compound	method	nearest surface Mo distance from adsorbate Cl [angstrom]	nearest surface Mo distance from adsorbate Si [angstrom]	nearest surface Mo distance from adsorbate H [angstrom]	max. Cl-Si bond length (adsorbate) [angstrom]	adsorbate Si–H bond length [angstrom]
SiHCl2_ads on molybdenum (321)	rev-vdW-DF2	2.58	2.45	1.89	2.27	1.67